At the ωB97M(2)//PBE0-D3(BJ) level, the gas-phase reaction GeH3(CF3) → GeH2(CF3) + H shows a bond dissociation enthalpy at 298 K of 360.2 kJ/mol.
According to DFT-r2SCAN, an O vacancy with 2 N in place of 2 O beside it near the interface of amorphous SiO2 on amorphous InGaZnO4 (0.8 Å into the amorphous InGaZnO4 from interface 1) (remark: one site in one model; a lower structure may be missing; includes a wider rearrangement of the stack; an unsure charge correction; not checked against measurements) has a passivation reaction energy (negative if exothermic) exchanging atoms with N2 molecules and O2 molecules (Fermi level at mid-gap of amorphous InGaZnO4) of 7.99 eV.
At the DFT-r2SCAN level, a defect pair of a vacancy on the O sublattice and substitutional N on the O site (VO–NO) in alpha-Al₂O₃ in R3̄c, rhombohedral (charge -1, C1 symmetry, local vibrational mode: the only one) (remark: its lab check passed, but had no case like this) shows a harmonic wavenumber of 933 cm-1 and a harmonic wavenumber (¹⁵N in place of ¹⁴N at the defect's N) of 910 cm-1.
According to binary-encounter-Bethe (BEB) theory on Hartree-Fock orbitals with an ωB97M-V threshold, gaseous GeHBr3 (name: tribromogermane) (remark: not checked against measurements) has an electron-impact ionization rate coefficient (Maxwellian electrons, kT = 2 eV) of 3.3e-16 m³/s, an electron-impact ionization rate coefficient (Maxwellian electrons, kT = 3 eV) of 3.2e-15 m³/s, an electron-impact ionization rate coefficient (Maxwellian electrons, kT = 5 eV) of 2.2e-14 m³/s and an electron-impact ionization rate coefficient (Maxwellian electrons, kT = 10 eV) of 1.1e-13 m³/s.